Crystal, Case, Functional, Remark, Fermi level above the monoclinic ZrO2 VBM at which charge states -1 and -2 have equal formation energy [eV]
oxygen at an interstitial site near the junction of monoclinic-phase ZrO2(001) and amorphous SiO2, "3.6 Å into the monoclinic ZrO2 from interface 1, bonded to 1 O + 3 Zr at charge +2, bonded to 3 Zr at charge -2", TASK, one site in one model; a metastable level in HSE06; includes a wider rearrangement of the stack; the defect moves or rebonds away from this site; its depth differs with its charge; the same calculation in HSE06 missed its lab check, 0.37